DFT results

Q: What does PBEsol on HSE06 geometries give for the H–H complex (Hᵢ–Hᵢ) in baddeleyite (zirconia) (charge +1, spin 1/2, about C1 symmetry, nucleus: Zr with 7 O at 2.05 to 2.29 Å, 3.32 Å from the atom with the most spin) (remark: hardly checked against measurements for such a metal; this charge is never the stable one; much of the isotropic part may be the PAW potential's error; the isotropic part is numerically unsure by about 3 MHz; the orbital term is left out, and may be large; the isotropic part lacks core polarization)?
A: The isotropic ⁹¹Zr hyperfine coupling a is 7.63 MHz.